When the (0001) surface of Zr3C2 in R-3c (10.7 Å film) is calculated with vdW-DF-C09, the density of states within about 0.4 eV of the Fermi energy is 0.743 states/eV per atom. We ran DFT (PBE) on Sb replacing Nb in a sheet of Nb₂CS₂ (substitution level 1/14) and found that its density of states within about 0.4 eV of the Fermi energy is 0.291 states/eV per atom. We ran DFT-LDA on Zr substituting for Ti in TiGeSi in Fdd2 (12.5% Zr) and found that its density of states within about 0.4 eV of the Fermi energy is 0.363 states/eV per atom. When tetragonal LaRhIn₅ in P4/mmm, #123 is calculated with r2SCAN meta-GGA, the density of states within about 0.4 eV of the Fermi energy is 0.368 states/eV per atom.